First-principles data

With r2SCAN+D3(BJ), we obtain for the (10-10) surface of YSeF in P63/mmc (10.5 Å film) an electron affinity (EA) of 4.16 eV.
Calculations on LiAuP2 (010) in C2/m, No. 12 (4.8 Å film) with hybrid DFT (HSE06) yield an electron affinity (EA) of 3.06 eV.
Calculations on Ag2HgGeSSe3 (010) in Cm, No. 8 (4.1 Å film) with MS-B86bl yield an electron affinity (EA) of 3.70 eV.
Calculations on Cs2CuBrCl6 (100) in I4/mmm, No. 139 (3.7 Å film) with DFT (LDA) yield an electron affinity (EA) of 6.10 eV.
Calculations on a 2D slab of InSbGeTe4 in R3m, No. 160 (2 layers) with HSE03 (remark: doubtful) yield an electron affinity (EA) of 4.33 eV.
With LAK, we obtain for IrAsTe (001) in P21/c, No. 14 (9.3 Å film) an electron affinity (EA) of 4.49 eV.
With hybrid DFT (HSE06), we obtain for CaZnO2 (10-10) in P3121, No. 152 (11.0 Å film) an electron affinity (EA) of 2.00 eV.
Calculations on the (11-20) surface of MgPbSSe in P-6m2 (6.0 Å film) with DFT (PBEsol) yield an electron affinity (EA) of 4.43 eV.
Calculations on Lu2TlF7 (100) in Cmmm, No. 65 (6.9 Å film) with DFT (r2SCAN) yield an electron affinity (EA) of 2.28 eV.
Calculations on the (11-20) surface of PbGeTeO6 in P312 (5.1 Å film) with r2SCAN+rVV10 yield an electron affinity (EA) of 3.59 eV.
With DFT (r2SCAN), we obtain for a thin (10-10)-oriented layer of RbVBr3 (about 13 Å thick, with Cs for the outermost Rb) an electron affinity (EA) of 1.63 eV.
Calculations on SrAs2O6 (10-11) in P63/mcm, No. 193 (3.9 Å film) with DFT (r2SCAN) yield an electron affinity (EA) of 3.92 eV.
With r2SCAN+D4, we obtain for the (010) surface of Ga4N2PAs in Cm (3.5 Å film) an electron affinity (EA) of 3.07 eV.
Calculations on a 2D slab of P2WO8 in P-3m1, No. 164 (2 layers) with DFT (r2SCAN) yield an electron affinity (EA) of 8.14 eV.
With vdW-DF3-opt2, we obtain for In2AlSb3 (010) in Imm2, No. 44 (6.8 Å film) an electron affinity (EA) of 4.60 eV.
Calculations on Cs3ClBr2 (10-10) in P-3m1, No. 164 (13.0 Å film) with DFT (PBEsol) yield an electron affinity (EA) of 1.68 eV.
Calculations on the (110) surface of Cd2SSe in I41/amd (3.9 Å film) with DFT (LDA) yield an electron affinity (EA) of 4.52 eV.
With HSE12, we obtain for Bi2SSe2 (010) in Pnma, No. 62 (8.1 Å film) an electron affinity (EA) of 3.67 eV.
Calculations on the (10-10) surface of CdO in P63/m (12.3 Å film) with DFT (PBEsol) yield an electron affinity (EA) of 5.07 eV.
With DFT (PBEsol), we obtain for S_O in a sheet of Sr2ZnO2I2 (1 in 8) an electron affinity (EA) of 3.62 eV.
Calculations on Ba2ZnAsSb (100) in P21/m, No. 11 (14.9 Å film) with vdW-DF3-opt2 yield an electron affinity (EA) of 2.77 eV.
Calculations on CaAg2SiSe4 (100) in I222, No. 23 (3.5 Å film) with hybrid DFT (HSE06) yield an electron affinity (EA) of 3.52 eV.
Calculations on a 2D slab of BiRhBr6 in C2, No. 5 (2 layers) with r2SCAN+rVV10 yield an electron affinity (EA) of 4.88 eV.
With GAM, we obtain for Cr_W in a sheet of WMo2S6 (1 in 4) an electron affinity (EA) of 4.38 eV.
With DFT (LDA), we obtain for InAlSe2 (100) in P-1, No. 2 (14.8 Å film) an electron affinity (EA) of 4.04 eV.
With TM, we obtain for orthorhombic perovskite YScO3 (001) (8.1 Å film) an electron affinity (EA) of 2.39 eV.
With DFT (LDA), we obtain for a 2D slab of Zr3SSe5 in P31m, No. 157 (1 layer) (remark: doubtful) an electron affinity (EA) of 5.47 eV.
Calculations on the (100) surface of Rb2CuAuCl2Br4 in I4/mmm (14.8 Å film) with HISS yield an electron affinity (EA) of 5.47 eV.
With DFT (PBEsol), we obtain for KSnH (100) in Ama2, No. 40 (14.0 Å film) an electron affinity (EA) of 2.80 eV.
Calculations on a sheet of YZnPS with hybrid DFT (HSE06) yield an electron affinity (EA) of 4.77 eV.
Calculations on Sc4GaN5 (010) in Immm, No. 71 (8.9 Å film) with DFT (PBEsol) yield an electron affinity (EA) of 3.42 eV.
Calculations on Nb2O3 (10-11) in R-3, No. 148 (12.5 Å film) with DFT (PBEsol) yield an electron affinity (EA) of 4.21 eV.